Simulation summary

r2SCAN+rVV10 predicts that the band of the C-C stretch of CH3 bonded to C (mixed with the torsion of OH bonded to Si; the lower in wavenumber of 2 such; one mode per cell) at the reacting site after the step O-HfCl3* + tBuOH → O-HfCl2(OtBu)* + HCl (earlier: HfCl4 binds at O-H and loses Cl as HCl) on OH-terminated α-cristobalite SiO2(101) with 4.9 single Si-OH groups per nm² (simulation cell of 1.6 nm²) (remark: the product may have lower forms) has a ⟨d⟩ of the stretching bonds of 1.522 angstrom, a longitudinal Cartesian force constant between the bonded atoms of 17.6 eV/Å² and an assigned motion's contribution to the vibrational band of 45 %.
DFT-PBEsol predicts that the band of the Si-H stretch of SiH bonded to three Si (one mode per cell) at the reacting site after the step Si2H6(g) → Si2H5* + H* (at two neighbouring top atoms (bare Si and bare Si)) on otherwise H-covered Si(111) (1.2 nm² cell) (remark: the product may have lower forms) has a ⟨d⟩ of the stretching bonds of 1.509 angstrom.
r2SCAN+rVV10 gives the band of the Al-O stretch of O bonded to two Al and Hf (mixed with the Al-O stretch of O bonded to three Al and Hf; one mode per cell) at the reacting site before the step HfCl3* → HfCl2* + Cl* (earlier: HfCl4 dissociates at its bond to Cl) on adsorbate-free (0001) surface of the α polymorph of Al2O3 (simulation cell of 1.4 nm²) (remark: other bonds also changed, which the equation doesn't show) a ⟨d⟩ of the stretching bonds of 1.783 angstrom and a longitudinal Cartesian force constant between the bonded atoms of 12.8 eV/Å².
r2SCAN+rVV10 predicts that the band of the C-O stretch of CO bonded to W (the lower in wavenumber of 2 such; 2 modes per cell) at the reacting site after the step W(CO)6 → W(CO)5* + CO* on bare (0001)-oriented Ru (simulation cell of 1.0 nm²) (remark: the product may have lower forms) has a ⟨d⟩ of the stretching bonds of 1.146 angstrom and a longitudinal Cartesian force constant between the bonded atoms of 102.1 eV/Å².
rev-vdW-DF2 predicts that the band of the N-H stretch of hydrogen-bonded NH bonded to two Si (the lower in wavenumber of 2 such; one mode per cell) at the reacting site before the step N-H* + N-Hf(NH2)3* → (N)2Hf(NH2)2* + NH3 (earlier: HfCl4 binds at N-H and loses Cl as HCl, then NH3 replaces the grafted group's Cl with NH2, releasing HCl (three times)) on β-Si3N4(0001) with 6.0 NH2 and 6.0 NH per nm² (1.5 nm² cell) has a ⟨d⟩ of the stretching bonds of 1.045 angstrom.